DFT results

Within r2SCAN, PdTe5 (No. 12) (under biaxial strain of -2% in the (001) plane) is found to have a distance from Te to its farthest first-shell neighbor of 3.632 angstrom and an ε⊥ (normal to the (001) plane) of 1.716 %.
Within HSE06+D3, beta-TeO2 is found to have a distance from Te to its farthest first-shell neighbor of 2.124 angstrom.
Rb2CuAgHfTe4 (No. 21) was studied in HSE06, where its distance from Te to its farthest first-shell neighbor equals 2.846 angstrom.
Ag2Te2Se (No. 12) (under biaxial strain of -3% in the (001) plane) was studied in r2SCAN, where its distance from Te to its farthest first-shell neighbor equals 2.882 angstrom and its ε⊥ (normal to the (001) plane) equals 3.443 %.